According to DFT-r2SCAN, rhombohedral RbHg(NO2)3 in R3 has a magnetization M of 0.0 Bohr magnetons per atom.
At the DFT-r2SCAN level, hexagonal Li6SrIr3 intermetallic in P-62m shows a magnetization M of 0.0 Bohr magnetons per atom.
At the r2SCAN+rVV10 level, orthorhombic yttrium copper oxide Y3CuO6 in Cmmm shows a magnetization M of 0.0 Bohr magnetons per atom.
At the DFT-r2SCAN level, orthorhombic lutetium indium gallium oxide LuInGa2O6 in Pna2_1 shows a magnetization M of 0.0 Bohr magnetons per atom.
At the r2SCAN+rVV10 level, Pd4PtAlI2 in I4/mmm shows a magnetization M of 0.0 Bohr magnetons per atom.
According to DFT-r2SCAN, rhombohedral LiZnSi2P in R3m has a magnetization M of 0.0 Bohr magnetons per atom.
According to HSE06+D3, rhombohedral MoSeS in R3m has a magnetization M of 0.0 Bohr magnetons per atom.
At the DFT-r2SCAN level, tetragonal radium bismuth sulfide Ra4BiS5 in I4/m shows a magnetization M of 0.0 Bohr magnetons per atom.
According to DFT-r2SCAN, ThCuBiO in P4/nmm has a magnetization M of 0.0 Bohr magnetons per atom.
At the DFT-r2SCAN level, orthorhombic lanthanum rhenium germanide LaRe4Ge2 in Cmmm shows a magnetization M of 0.0 Bohr magnetons per atom.
According to DFT-r2SCAN, tetragonal MgIrSn intermetallic in P4/nmm has a magnetization M of 0.0 Bohr magnetons per atom.
At the DFT-r2SCAN level, rhombohedral calcium palladium boride Ca3Pd7B2 in R-3m shows a magnetization M of 0.0 Bohr magnetons per atom.